(001) surface of monoclinic ZrO<sub>2</sub>, hydroxylated with 7.5 bridging OH per nm², reaction O-H* + WF6 → O-WF5* + HF (first ligand exchange), cell area 1.07 nm² by r2SCAN+rVV10 → H-F distance at the transition state (a bond that the reaction forms) 1.12 Å, W-O distance at the transition state (a bond that the reaction forms) 2.01 Å, O-H distance at the transition state (a bond that the reaction breaks) 1.23 Å, W-F distance at the transition state (a bond that the reaction breaks) 2.18 Å, lower bound on the transition state's imaginary frequency 449 cm-1